Crystal & Case & Theory & Remark & Mean length of the In atom's bonds to the host (as an adatom) [Å] & Mean length of the In atom's bonds to the host (in the top layer) [Å] \\
\hline
clean Si(001)-2×1, strained by +1.5% in its plane & reaction In (adatom) + Si (top layer) → In (top layer) + Si (adatom) (incorporation of an adatom), 2.44 nm² cell & r2SCAN+rVV10 & includes a change in the dimers' buckling and spins & 2.95 & 2.58 \\